{"compound": "amorphous HfO2 with 6.7 OH per nm²", "system": "reaction C2H3O2* + H2O → AcOH + OH* at a full inhibitor layer of acetic acid (bound by AcOH + OH* → C2H3O2* + H2O; 6.7 per nm²), 1.19 nm² cell", "method": "rev-vdW-DF2//r2SCAN+rVV10", "remark": "r2SCAN+rVV10 missed its lab check on layers' densities and losses; a lower path may exist; an unconfirmed saddle; one patch of a glass that a learned potential made; the top comes before the co-reactant splits", "energy barrier with respect to the adsorbed state [eV]": 1.16, "apparent barrier (transition state vs. separated reactants) [eV]": 0.60}
{"compound": "clean (110) facet of W", "system": "reaction [C3H4F3S]* + HfCl4 → Cl* + [C3H4F3S]HfCl3 at a full inhibitor layer of CF3C2H4SH (bound by CF3C2H4SH → C3H4SF3* + ½ H2; 6.1 per nm²), less one molecule per cell,, 1.48 nm² cell", "method": "optB88-vdW//r2SCAN+rVV10", "remark": "not checked against measurements; from a constrained structure, not a true saddle; the reference layer relaxed to a lower form; the top may be a constrained point on the way into the layer", "apparent barrier (transition state vs. separated reactants) [eV]": 1.19}
{"compound": "clean (111) facet of Cu", "system": "reaction Ru(tmm)(CO)3 → C7H5O3Ru* + H* (by C-H scission; Ru(tmm)(CO)3 = tricarbonyl(trimethylenemethane)ruthenium), 0.88 nm² cell", "method": "RPBE//r2SCAN+rVV10", "remark": "r2SCAN+rVV10 missed its lab check on barriers", "apparent barrier (transition state vs. separated reactants) [eV]": 2.60, "largest barrier from a minimum on the path itself [eV]": 1.18}
{"compound": "amorphous SiO2 with 4.1 OH per nm²", "system": "tris(tert-butoxy)(hydroxy)silane adsorbed on a full inhibitor layer of (dimethylamino)trimethylsilane (bound by SiMe3(NMe2) + H* → SiC3H9* + C2H7N; 2.8 per nm²), 1.45 nm² cell", "method": "optB88-vdW//r2SCAN+rVV10", "remark": "not checked against measurements; one patch of a glass that a learned potential made; the slab has a lower form", "ΔE_ads for the molecularly adsorbed state (negative = stable) [eV]": -1.04}
{"compound": "clean TiN(100)", "system": "reaction Ru(tmm)(CO)3 → Ru(tmm)(CO)2* + CO* (Ru(tmm)(CO)3 = tricarbonyl(trimethylenemethane)ruthenium) at a full inhibitor layer of pinacolborane (bound by HBpin → HBpin*; 2.2 per nm²), less one molecule per cell,, 1.78 nm² cell", "method": "rev-vdW-DF2//r2SCAN+rVV10", "remark": "not checked against measurements; an unconfirmed saddle; its electronic state is in doubt; the inhibitors move aside, over an unknown barrier", "apparent barrier (transition state vs. separated reactants) [eV]": -0.39, "energy barrier with respect to the adsorbed state [eV]": 0.60, "shift of the transition-state energy by the inhibitor, inhibited less uninhibited surface, each at its best site [eV]": -0.09}
{"compound": "clean (0001) facet of Ru", "system": "bis(hexafluoroacetylacetonato)copper adsorbed, 1.57 nm² cell", "method": "rev-vdW-DF2//r2SCAN+rVV10", "remark": "this method missed its lab check on desorption; crowded by its periodic images; the adsorbed molecule has a nearly broken bond", "ΔE_ads for the molecularly adsorbed state (negative = stable) [eV]": -4.66}
{"compound": "β-Si₃N₄(0001) surface terminated with 6.0 Si-H and 6.0 NH groups per nm²", "system": "bis(ethylcyclopentadienyl)ruthenium adsorbed, 1.50 nm² cell, gas at 10 Pa", "method": "transition-state theory on r2SCAN+rVV10", "remark": "not checked against measurements", "base-10 logarithm of the equilibrium fractional coverage of the intact adsorbate at 250 °C, without reactions": -7.1}